Computed values

amorphous indium-zinc oxide (1:2 In:Zn), Zn atom (bonded to 4 O at 1.97 to 2.04 Å) (the lower in coupling of 2 such), defect-free, quenched sample 2 by r2SCAN with semicore states (remark: such values missed their lab check; a learned potential made the glass) → nuclear quadrupole coupling constant C_Q of ⁶⁷Zn -11.7 MHz
amorphous InGaZnO4 of low density (5.24 g/cm³), In atom (bonded to 5 O at 2.03 to 2.25 Å), defect-free, quenched sample 7 by LAK on r2SCAN geometries (remark: such values missed their lab check, which had only other elements; a learned potential made the glass) → QCC C_Q for In-115 -258 MHz